Calculated properties

At the transition-state theory on rev-vdW-DF2//r²SCAN+rVV10 level, the reaction [C4H9S]* + Si(OH)(OtBu)3 → OH* + [C4H9S]Si(OtBu)3 (Si(OH)(OtBu)3 = tris(tert-butoxy)(hydroxy)silane) at a full inhibitor layer of butanethiol (bound by BuSH → C4H9S* + ½ H2; 6.1 per nm²), less one molecule per cell, on clean copper (111) surface (1.48 nm² cell, gas at 10 Pa) (remark: not checked against measurements; a surface atom is drawn up, over an unknown barrier; an inhibitor lifts off the surface, over an unknown barrier; from a constrained structure, not a true saddle; the final products' energy is unknown; with estimated vibrations) shows a log10 of net reaction events per site per second at 150 °C, disregarding competing reactions of -39.6, a log10 of net reaction events per site per second at 250 °C, disregarding competing reactions of -32.4 and a log10 of net reaction events per site per second at 350 °C, disregarding competing reactions of -27.5.